DFT-r2SCAN run on AlMg2AgS4 (space group I-42m) finished: shear modulus μ = 21 GPa, Young's modulus (Y) = 58 GPa
r²SCAN+rVV10 run on USbTe (space group P4/nmm) finished: shear modulus μ = 41 GPa, Young's modulus (Y) = 102 GPa
DFT-r2SCAN run on Hf3Co (space group Cmcm) finished: shear modulus μ = 40 GPa, Young's modulus (Y) = 108 GPa
r²SCAN+rVV10 run on SnIn6Mg2 (space group C2/m) finished: shear modulus μ = 8 GPa, Young's modulus (Y) = 24 GPa
DFT-r2SCAN run on WMoO6 (space group Amm2) finished: shear modulus μ = 60 GPa, Young's modulus (Y) = 155 GPa
r²SCAN+rVV10 run on AlCdAgTe3 (space group P-4) finished: shear modulus μ = 15 GPa, Young's modulus (Y) = 42 GPa
DFT-r2SCAN run on Ni5Co4 (space group I4/mmm) finished: shear modulus μ = 92 GPa, Young's modulus (Y) = 242 GPa
DFT-r2SCAN run on B2 CdY (space group Pm-3m) finished: shear modulus μ = 32 GPa, Young's modulus (Y) = 82 GPa
DFT-r2SCAN run on Ir2Sc3Ge3 (space group Cmcm) finished: shear modulus μ = 54 GPa, Young's modulus (Y) = 144 GPa
r²SCAN+rVV10 run on Zn2HgTe2S (space group Cmc21) finished: shear modulus μ = 22 GPa, Young's modulus (Y) = 59 GPa
DFT-r2SCAN run on Nb4ZnSi (space group P4/mcc) finished: shear modulus μ = 105 GPa, Young's modulus (Y) = 266 GPa
DFT-r2SCAN run on NiZr6Sb2 (space group P-62m) finished: shear modulus μ = 67 GPa, Young's modulus (Y) = 170 GPa
r²SCAN+U run on Mg2ZnO3 (space group P-3m1) finished: shear modulus μ = 104 GPa, Young's modulus (Y) = 261 GPa
DFT-r2SCAN run on La12Ni6Ga (space group Im-3) finished: shear modulus μ = 12 GPa, Young's modulus (Y) = 32 GPa
r²SCAN+rVV10 run on HgTeSe2 (space group P21/c) finished: shear modulus μ = 9 GPa, Young's modulus (Y) = 24 GPa
DFT-r2SCAN run on Al2Cu4Ti3 (space group Cmcm) finished: shear modulus μ = 79 GPa, Young's modulus (Y) = 199 GPa